Simulation summary

DD-RSH-CAM gives Ce(Hf) in hafnon (hafnium silicate) (remark: not checked against measurements) a ZPL (h⁺ capture at q = -1) of 4.98 eV, an E_rel (h⁺ capture at q = -1) of 1.08 eV, a mean phonon energy of the q → q + 1 hole-capture transition with q = -1 of 89 meV, a lower limit of the Huang-Rhys parameter for hole capture at q = -1 of 12.2, a classical energy barrier for hole capture by multiphonon emission at charge -1 of 3.50 eV and a free-to-bound emission peak (radiative hole capture, initial q = -1) of 3.90 eV.